DFT results

DFT-r2SCAN gives the tetragonal GeNi3Rh4 (100) surface (I4/mmm, tetragonal) (t_film = 3.8 Å) a γ_surf of 2.01 J/m2.
DFT-r2SCAN gives the tetragonal GeLa4Mg3 (110) surface (P4/mmm, tetragonal) (t_film = 11.1 Å) a near-Fermi-level density of states (DOS, window half-width ≈ 0.2 eV) of 0.835 states/eV per atom.
DFT-r2SCAN gives a v(As)⁰ center in orthorhombic AsGa2InN2 (Imm2, orthorhombic) (30 atoms per supercell) a near-Fermi-level density of states (DOS, window half-width ≈ 0.4 eV) of 0.116 states/eV per atom.
BEEF-vdW predicts that the trigonal CN3Nb3W (11-20) surface (P3m1, trigonal) (t_film = 7.3 Å) has a near-Fermi-level density of states (DOS, window half-width ≈ 0.2 eV) of 0.561 states/eV per atom.
DFT-PBEsol gives the tetragonal Cu2RhSc (100) surface (I4/mmm, tetragonal) (t_film = 3.7 Å) a workfunction of 3.49 eV.
rev-vdW-DF2 predicts that a 2D sheet of rhombohedral Bi2MgTe4 (R-3m, rhombohedral) (2-layer stack) has a CBM depth below vacuum of 4.30 eV.
HISS predicts that orthorhombic Ca2GaRh4Sn3 (C222, orthorhombic) has a near-Fermi-level density of states (DOS, window half-width ≈ 0.4 eV) of 0.359 states/eV per atom.
DFT-PBEsol gives the tetragonal Nb4Ta3 (110) surface (I4/mmm, tetragonal) (t_film = 9.3 Å) a γ_surf of 2.42 J/m2.
DFT-r2SCAN gives Ga2Al4N5As (Cm) a near-Fermi-level density of states (DOS, window half-width ≈ 0.4 eV) of 0.031 states/eV per atom.
PET-OMat-S (machine-learned potential) gives cubic NiPtScSn (F-43m, cubic) a softest optical mode frequency at q = 0 (negative if unstable) of 35.50 cm⁻¹.
DFT-PBEsol gives the (110) surface of Sc5Ag4Zn (P4/mmm) (9.5 Å film) a γ_surf of 1.33 J/m2.
DFT-PBEsol predicts that hexagonal Bi2Ca6Pd (P-62m, hexagonal) has an average volume per atom of 30.2 Å^3/atom.
SG4 predicts that the tetragonal CrV3 (110) surface (P4/mmm, tetragonal) (t_film = 8.2 Å) has a near-Fermi-level density of states (DOS, window half-width ≈ 0.2 eV) of 1.250 states/eV per atom.
r2SCAN+rVV10 gives a v(Ta)⁰ center (site 2 of 2) in orthorhombic MoS8Ta2Zr (Pmm2, orthorhombic) (vs. pure elements, 24 atoms/cell) (remark: doubtful: the cell, or its vacuum, may be too small for this result) an energy of formation of 6.32 eV.
SCAN+rVV10 gives a B(N) center (next to 3 Hf and 3 Nb) in trigonal HfN3NbTi (P3m1, trigonal) (substituted fraction x = 1/27) (remark: doubtful: the result may have an error that comes from the set-up or the analysis) a near-Fermi-level density of states (DOS, window half-width ≈ 0.4 eV) of 0.351 states/eV per atom.
DFT (LDA) predicts that a Ti(Sb) center in a sheet of BO3Sb (substituted fraction x = 1/6) (remark: doubtful) has a calculated largest energy gap near the Fermi level of 2.513 eV.
MACE-MPA-0 (machine-learned potential) gives the tetragonal GaSc5Te4 (100) surface (I4/m, tetragonal) (t_film = 9.1 Å) a γ_surf of 0.71 J/m2.
HISS predicts that the orthorhombic GeRh2 (100) surface (Pnma, orthorhombic) (t_film = 8.1 Å) (remark: doubtful: it includes the strain energy of another functional's geometry) has a γ_surf of 2.00 J/m2.
DFT-r2SCAN gives the (110) surface of Zr4VCN4 (I4mm) (9.0 Å film) a near-Fermi-level density of states (DOS, window half-width ≈ 0.2 eV) of 0.285 states/eV per atom, a DOS spin polarization near E_F of 31.33 % and a maximum local spin moment of 1.694 μB.
DFT-PBEsol predicts that the monoclinic FrTe2V (001) surface (C2/c, monoclinic) (t_film = 11.3 Å) has a net spin moment of 0.38 μB/atom.
DFT-PBEsol gives an Ag(Ir) center in rhombohedral BaCuIrNi (R3m, rhombohedral) (substituted fraction x = 1/8) a substitution energy E_sub of 0.17 eV.
DFT-PBEsol gives the tetragonal GaP (001) surface (P4_2/mnm, tetragonal) (t_film = 7.7 Å) a γ_surf of 0.77 J/m2. As measured, GaP (F-43m) has a surface energy of 0.94 J/m² ((110) face, fracture energy, fracture experiments).
DFT-PBEsol predicts that the (010) surface of Sc3InGaN5 (Imm2) (9.0 Å film) has an ionization potential of 4.13 eV.
HSE06+D3(BJ) gives a 2D sheet of monoclinic Hf2S10SnTi2 (C2/m, monoclinic) (1 ML) a CBM depth below vacuum of 5.43 eV.